| compound | case | functional | remark | result |
|---|---|---|---|---|
| a-SiO$_2$ (4.1 OH/nm²) | reaction O-H* + MoO2Br2 → O-MoO2Br* + HBr at a full inhibitor layer of acetic acid (bound by AcOH + OH* → C2H3O2* + H2O; 3.4 per nm²), cell footprint 1.45 nm² | r2SCAN+rVV10 | one patch of a glass that a learned potential made; the slab has a lower form | transition-state Bader charge of the reacting O atom -1.44 e; transition-state Bader charge of the reacting H atom 0.39 e; transition-state Bader charge of the reacting Mo atom 2.53 e; transition-state Bader charge of the reacting Br atom -0.40 e |
| clean a-Al$_2$O$_3$ surface | reaction SiMe3(NMe2) → SiC4H12N* + CH3* (SiMe3(NMe2) = (dimethylamino)trimethylsilane), cell footprint 1.11 nm² | r2SCAN+rVV10 | one patch of a glass that a learned potential made | transition-state Bader charge of the reacting O atom -1.70 e; transition-state Bader charge of the reacting Al atom 2.56 e; transition-state Bader charge of the reacting Si atom 3.02 e; transition-state Bader charge of the reacting C atom -0.72 e |
| hydroxylated monoclinic ZrO$_2$($\bar{1}$11) with 4.5 bridging OH nm⁻² | reaction O-H* + Ru(EtCp)2 → O-Ru(EtCp)* + EtCpH (Ru(EtCp)2 = bis(ethylcyclopentadienyl)ruthenium) at a full inhibitor layer of butanal (bound by butanal + H* → C4H9O*; 3.0 per nm²), less one molecule per cell,, cell footprint 1.33 nm² | r2SCAN+rVV10 | an unconfirmed saddle | transition-state Bader charge of the reacting O atom -1.25 e; transition-state Bader charge of the reacting H atom 0.10 e; transition-state Bader charge of the reacting Ru atom 0.81 e; transition-state Bader charge of the reacting C atom 0.00 e |
| a-HfO$_2$ (6.7 OH/nm²) | reaction HfCl4 → HfCl3* + Cl* at a full inhibitor layer of trimethoxy(phenyl)silane (bound by SiPh(OMe)3 + H* → SiC8H11O2* + CH4O; 2.5 per nm²), cell footprint 1.19 nm² | r2SCAN+rVV10 | an unconfirmed saddle; one patch of a glass that a learned potential made | transition-state Bader charge of the reacting O atom -1.37 e; transition-state Bader charge of the reacting Cl atom -0.72 e |